Task: estimate the LDA result for trigonal GaInP2 (space group P3m1) (at 1.5 GPa).
Answer: mean atomic volume 22 Å³ per atom

Q: What does PET-OMAD-S+D3(BJ) (machine-learned potential) give for monoclinic SnGeSSe3 (space group Pm)?
A: The mean atomic volume is 21 Å³ per atom.